Simulation summary

| formula | case | functional | remark | result |
|---|---|---|---|---|
| homogeneous gas-phase ligand-transfer reaction AlH(CH₃)₂ + SiH₃N(CH₃)₂ → AlH(N(CH₃)₂)(CH₃) + SiH₃CH₃ | - | transition-state theory with Eckart tunneling on ωB97M-V//ωB97X-D3(BJ) | not checked against measurements; overstated, as the saddle lies below the reactants | log10 k_HPL at 100 °C (k in cm³/molecule/s) -18.3; log10 k_HPL at 200 °C (k in cm³/molecule/s) -17.9; log10 k_HPL at 300 °C (k in cm³/molecule/s) -17.6; log10 k_HPL at 400 °C (k in cm³/molecule/s) -17.4 |
| heavily As-doped Si₃Ge (P-4m2) with 2.08% substitution on the Si sublattice (7.5×10²⁰ cm⁻³) | ordered alloy, periodic array of neutral dopants, site beside 2 Si and 2 Ge, at the undoped r2SCAN lattice, site symmetry mm2 | r²SCAN | not checked against measurements; another form is close in energy, and other methods may prefer it; rough, as the carriers share unlike valleys | mean lattice strain Δa/a on cell relaxation 0.019 %; lattice strain parallel to c on releasing the cell constraint 0.093 %; relative linear expansion perpendicular to c expected on cell optimization -0.018 %; Δa/a per unit doping concentration 0.25 Å^3; calculated ΔE_g from dopant-induced strain only -0.004 eV |